DFT results

| formula | symmetry | system | functional | remark | result |
|---|---|---|---|---|---|
| HfTa₂C₂(010) | Immm, No. 71 | 6.5 Å film | WC | - | calculated energy band gap 0.0 eV |
| IrPdGe | P4/nmm | (100) surface, 9.6 Å film | r2SCAN meta-GGA | - | E_vac − E_F 5.0 eV |
| Co₅Pt₂(001) | C2/m, No. 12 | 11.4 Å film | r2SCAN meta-GGA | - | total magnetic moment per atom 1.5 μ_B/atom |
| MgPbS2 | R-3m | - | PET-OMat-S (machine-learned potential) | - | G_H 33.22 GPa; E_Hill 84.55 GPa; second-order elastic constant C11 96.36 GPa; second-order elastic constant C12 39.16 GPa; second-order elastic constant C13 43.68 GPa; second-order elastic constant C33 114.3 GPa |
| YClBr₂ | C2/m, No. 12 | - | r2SCAN+D3(BJ)-ATM+SOC | doubtful | hole effective mass m_h* harmonically averaged over directions 1.580 m_e |
| Ru₂CoNi₂Al₅(110) | P4mm, No. 99 | 4.2 Å film | HSEsol | doubtful: it includes the strain energy of another functional's geometry | E_surf 2.5 J/m² |
| M-YTaO4 | C2/c | Mn substituting for Ta, 1 in 4 | PBEsol+U | - | net magnetic moment of the simulation cell (spin only) 2 μ_B; maximum site-projected spin moment 2.014 μ_B |
| ordered Hg₀.₄Zn₀.₆Se₀.₈Te₀.₂(010) | R3m, No. 160 | 6.3 Å film | r2SCAN+D4 | - | IP 5.7 eV |